{"formula": "RbLiGeF₆", "sg": "No. 149", "case": "+3% biaxial strain in the (11-20) plane", "xc": "PBEsol0", "calculated lowest direct band-gap energy E_dir [eV]": 9.287, "median energy of optical transitions [eV]": 19.29}
{"formula": "Ta₄Ag", "sg": "No. 87", "xc": "r2SCAN+SOC", "formation energy [eV per atom]": 0.21}
{"formula": "NbPt₆Zn", "sg": "No. 123", "xc": "PBEsol", "formation energy [eV per atom]": -0.58}
{"formula": "MgLi₂SiTe₄", "sg": "No. 121", "xc": "SCAN", "calculated E_gap [eV]": 1.83}
{"formula": "Co₉InSn₂", "sg": "No. 164", "xc": "LDA", "density of states within about 0.4 eV of the Fermi energy [states/eV per atom]": 1.513, "degree of spin polarisation around EF [%]": -67.72, "largest on-site spin moment [μ_B]": 1.506}
{"formula": "Y2FeC", "sg": "Immm", "case": "spins ferromagnetic", "xc": "LDA", "density of states within about 0.4 eV of the Fermi energy [states/eV per atom]": 0.922, "degree of spin polarisation around EF [%]": -1.28, "largest on-site spin moment [μ_B]": 0.490}
{"formula": "C₁₆H₁₅", "sg": "No. 2", "xc": "DD-RSH-CAM", "calculated lowest direct band-gap energy E_dir [eV]": 2.261}
{"formula": "Cr3Co", "sg": "Pm-3n", "xc": "HSEsol", "net spin moment [μB/atom]": 0.73}